triclinic W2Ta2Se7Te (space group P1, triclinic), ε_[001] = +2.4%, uniaxial; DFT (PBE) (remark: doubtful); DOS within ~0.4 eV of E_F 0.479 states/eV per atom
half-Heusler PtHfGe; DFT (PBE); mean atomic volume 19.6 Å^3/atom
cubic Bi2Na (space group Fd-3m, cubic); DFT (PBEsol); mass per unit volume 7.290 g/cc; average distance from each atom to its closest neighbor 3.476 Å; lattice parameter a 9.297 Å; average distance from the Na site to its 16 nearest neighbors 3.897 Å
orthorhombic CdNiPd2 (space group Pmm2, orthorhombic), spin-restricted; LDA+SOC (remark: doubtful); DOS within ~0.4 eV of E_F 0.947 states/eV per atom
trigonal neodymium(III) selenide (space group P-3m1, trigonal); SevenNet-0 (machine-learned potential); ΔE_f -1.82 eV/atom [experimental value: Nd2Se3 (I-43d): formation enthalpy -1.9514 eV/atom]
niobium disulfide, sheet; GFN1-xTB (tight binding); DOS within ~0.2 eV of E_F 1.478 states/eV per atom; mean in-plane stiffness (2D Young's modulus) 49.09 N/m
InGaSSe (space group P-6m2), +1.5% biaxial strain in the (0001) plane, other dimensions held; PBE+D3(BJ) (remark: without LO-TO splitting); top zone-centre optical mode 305 cm-1
trigonal HgCd2S3 (space group P3m1, trigonal), biaxially strained by +1% in the (0001) plane; DFT (PBEsol); mean atomic volume 25.2 Å^3/atom
cubic CsSnBr3 (space group Pm-3m); GLLB-SC; computed E_gap 1.15 eV
Al2AsP (space group P-4m2), -1% uniaxial strain along [110]; hybrid DFT (HSE06) (remark: doubtful: it includes the strain energy of another functional's geometry); E_strained − E_unstrained 0.625 meV/atom
Y2ScGaN4 (space group R3m); DFT (PBEsol); mean atomic volume 12.3 Å^3/atom
trigonal GeSi4C4Sn (space group P3m1, trigonal), biaxially strained by -2% in the (10-10) plane; DFT (r2SCAN); mean atomic volume 12.8 Å^3/atom
GaAlN2 (space group P3m1), +1.6% biaxial strain in the (0001) plane, other dimensions held; DFT (r2SCAN); hole effective mass m_h* harmonically averaged over directions 0.706 m_0; E_strained − E_unstrained 8.530 meV/atom; mean in-plane normal stress in the tension-positive convention 7.819 GPa
tetragonal Hf2PbBaO6 (space group P4/mmm, tetragonal), under +5.4% shear between [100] and [001]; MACE-MPA-0 (machine-learned potential); E_strained − E_unstrained 10.62 meV/atom; tangential stress 4.304 GPa
tetragonal Ti2SnCaO6 (space group P4/mmm, tetragonal); DFT (PBE); mean atomic volume 12.0 Å^3/atom
rhombohedral CdPbSSe (space group R3m, rhombohedral); DFT (PBEsol); hole effective mass m_h* harmonically averaged over directions 0.443 m_0
orthorhombic BST50 (space group Amm2, orthorhombic); DFT (PBE); ΔE_f -3.15 eV/atom
ZrMoS4 (space group P2/m); DFT (r2SCAN); DOS within ~0.2 eV of E_F 0.606 states/eV per atom
hexagonal Cu2AgCo (space group P6/mmm, hexagonal); MACE-MPA-0 (machine-learned potential); bulk elastic modulus 88 GPa
tetragonal divanadium hydride (space group I41/amd, tetragonal), biaxially strained by -3% in the (001) plane; DFT (r2SCAN); DOS within ~0.4 eV of E_F 0.656 states/eV per atom; mean in-plane normal stress in the tension-positive convention -13.26 GPa
paraelectric hexagonal MnScO3; DFT (PBEsol); lattice parameter a 3.337 Å; lattice parameter c 11.32 Å; mass per unit volume 4.500 g/cc; average distance from each atom to its closest neighbor 1.950 Å [experimental value: MnScO3 (hexagonal, LuMnO3 type, P63cm): density 4.48 g/cm³ (X-ray)]
orthorhombic Sn2Zn3Pt3 (space group Pmm2, orthorhombic), biaxially strained by -2% in the (010) plane; DFT (PBE) (remark: doubtful); E_strained − E_unstrained 6.740 meV/atom
rhombohedral ZrHfCN (space group R3m, rhombohedral), biaxially strained by +1.5% in the (0001) plane; DFT (PBEsol); lattice parameter a 3.290 Å; lattice parameter c 15.74 Å; mass per unit volume 9.988 g/cc; average distance from each atom to its closest neighbor 2.298 Å; shortest center-to-vertex distance in the Hf coordination polyhedron 2.289 Å; largest Hf–ligand distance in the first coordination shell 2.297 Å
rhombohedral Ge3Si (space group R3m, rhombohedral), (0001) in-plane biaxial strain of -2.25%, no out-of-plane cell relaxation; PET-OMat-S (machine-learned potential); frequency of the lowest Γ-point optical mode (negative values denote imaginary frequencies) 63.62 cm-1